Computed values

Sn3S4TeSe in P3m1 by MACE-MPA-0 (machine-learned potential) (remark: doubtful: it includes the strain energy of another functional's geometry) -> ΔE_mix vs. P3m1 Sn3S4Se2 and P3m1 Sn3S4Te2 -1.205 meV/atom